W2TiMoTe8 in P3m1, Ta substituting for W (site 1 of 2), 1 in 6 by r2SCAN+rVV10 -> electronic DOS in a window of about ±0.4 eV centered on the Fermi energy 0.320 states/eV per atom
(101)-oriented tetragonal Cs2GeCl4Br2 surface in I4/mmm, no. 139, 11.9 Å slab by PBEsol -> calculated band gap E_g 1.67 eV
MnFe2PdNi2, (110) thin film, film thickness ~7 Å by mBEEF -> net spin moment 2.00 Bohr magnetons per atom
tetragonal U2RuGa8 in P4/mmm, no. 123, In_Ga (site 2 of 3), with 3.12% indium by r2SCAN (remark: not the ground state) -> electronic DOS in a window of about ±0.4 eV centered on the Fermi energy 0.538 states/eV per atom, spin polarization P close to the Fermi level 19.94 %, total magnetization of the cell 19.27 μ_B, maximum atom-resolved spin moment 2.221 μ_B
(0001)-oriented rhombohedral NbCo2Ni surface in R-3m, no. 166, 12.3 Å slab by r2SCAN -> surface energy γ 2.80 J m-2
Cu3Au-type Pt3In, Fe_Pt, sublattice concentration 1/24 by PBEsol -> electronic DOS in a window of about ±0.4 eV centered on the Fermi energy 0.662 states/eV per atom, spin polarization P close to the Fermi level -9.42 %, total magnetization of the cell 4.664 μ_B, maximum atom-resolved spin moment 3.239 μ_B
rhombohedral Sr2MgZn in R3m, no. 160, Ca_Mg, sublattice concentration 1/7 by rev-vdW-DF2 (remark: doubtful: it includes the strain energy of another functional's geometry) -> substitution energy 0.72 eV
tetragonal CoPt4 in I4/mmm, no. 139 by r2SCAN -> lattice parameter along the a axis 2.725 Å, c-axis length 19.57 Å
trigonal molybdenum monoarsenide in P3m1, no. 156, As_i^{0}, 36-atom cell, As-rich growth conditions by PET-OMAD-S (machine-learned potential) -> defect formation enthalpy ΔH_f 5.29 eV
(100)-oriented monoclinic Cu4Al surface in P21/m, no. 11, 8.4 Å slab by r2SCAN -> surface energy γ 1.75 J m-2
(110)-oriented orthorhombic La3Pt3P2 surface in Cmcm, no. 63, 7.8 Å slab by r2SCAN+SOC -> workfunction 3.71 eV
Cd5Se3Te2 in R3m, (010) surface, 6.6 Å film by HSE06 -> ionization potential 5.97 eV
tetragonal Ti6RhCu in I4/mmm, no. 139 by r2SCAN -> ΔE_f -0.26 eV/atom
rhombohedral In8As7Sb in R3, no. 146, As_In^{0} (site 1 of 4), 32-atom cell, μ_i = μ_i(pure element) by PET-OMAD-S+D3(BJ) (machine-learned potential) -> defect formation enthalpy ΔH_f 0.90 eV
orthorhombic MnFe14Zn in Cmmm, no. 65 by PBEsol+DMFT -> largest long-lived d-shell local moment in the paramagnetic state 2.894 μ_B, largest instantaneous d-shell magnetic moment 3.244 μ_B
(010)-oriented monoclinic MgSnPAs surface in Cc, no. 9, 8.5 Å slab by HSE06 -> surface energy γ 0.68 J m-2
As2PS6 in P-31m by r2SCAN+rVV10 (remark: doubtful: the cell and its end members may not have kept one structure) -> alloy formation enthalpy from the P-3m1 parent compounds AsS2 and PS2 -31.79 meV per atom
orthorhombic ZrGeSSe3 in Cmc21, no. 36, Ta_Zr, sublattice concentration 1/6 by LDA (remark: doubtful) -> total magnetization of the cell 0.201 μ_B, maximum atom-resolved spin moment 0.077 μ_B
Fr2WBr6 in Fm-3m, (111) surface, 6.2 Å film by r2SCAN -> nearest-neighbor distance averaged over all atoms 2.817 Å, slab thickness between the outermost nuclei 2.959 Å, shortest nearest-neighbor distance 2.540 Å
cubic AgAuSn in F-43m, no. 216, V_Sn^{0}, 24-atom cell, μ_i = μ_i(pure element) by r2SCAN (remark: doubtful) -> defect formation enthalpy ΔH_f 1.87 eV
(001)-oriented monoclinic K2IrO4 surface in C2/m, no. 12, 11.6 Å slab by r2SCAN+D3(BJ) -> workfunction 3.17 eV
monoclinic YSc2Te4 in C2/m, no. 12 by r2SCAN -> lattice parameter along the a axis 15.84 Å, lattice parameter b 4.205 Å, c-axis length 7.280 Å, ρ 5.281 g/cm³, nearest-neighbor distance averaged over all atoms 2.953 Å, lattice parameter β (conventional cell) 116.7 °
tetragonal In2GeS in I-42d, no. 122 by HSE06 -> calculated band gap E_g 0.60 eV
Ga3Al2P3Sb2 in Imm2, (100) surface, 6.1 Å film by HISS -> ionization potential 5.82 eV